[r2SCAN meta-GGA] Co2 Ga1 Zn2 (space group No. 127), (100) slab, slab thickness = 5.9 Å (remark: doubtful: this method may have relaxed the cell to another structure than the given one): net magnetic moment = 0.56 μB per atom